Q: What does TPSS give for TlY3 in Pm-3m, no. 221 (+1.5% biaxial (111) strain at constant perpendicular cell length)?
A: The density of states within about 0.2 eV of the Fermi level is 1.532 states/eV per atom, the mean Fermi velocity is 2.223 10⁵ m/s, the energy relative to the unstrained cell is 4.537 meV/atom and the mean in-plane stress, positive in tension is 1.652 GPa.